Computed values

PbCsI₂Br [No. 47], starting symmetry: Pmmm
functional: revPBE
remark: doubtful: it includes the strain energy of another functional's geometry
formation energy per atom: -1.10 eV per atom

potassium mercury zinc arsenide K₂HgZnAs₂ [No. 187]
functional: DFT-LDA
formation energy per atom: -0.41 eV per atom

cesium palladium platinum sulfide Cs₂Pd₂PtS₄ [No. 69]
functional: MACE-MPA-0 (machine-learned potential)
formation energy per atom: -0.78 eV per atom

TaAsO [No. 12]
functional: DFT-LDA
remark: doubtful: it includes the strain energy of another functional's geometry
formation energy per atom: -1.33 eV per atom

ZnCdGa4Se8 [C2]
functional: PET-MAD-S 1.6 (machine-learned potential)
formation energy per atom: -0.75 eV per atom

AlIn5N6 [P31m]
functional: DFT (PBE)
formation energy per atom: -0.13 eV per atom

hafnium tantalum chromium carbide Hf₂Ta₃CrC₆ [No. 8]
functional: DFT (PBE)
formation energy per atom: -0.61 eV per atom

cobalt palladium silicide CoPd₂Si₆ [No. 71]
functional: DFT-LDA
remark: doubtful: it includes the strain energy of another functional's geometry
formation energy per atom: -0.41 eV per atom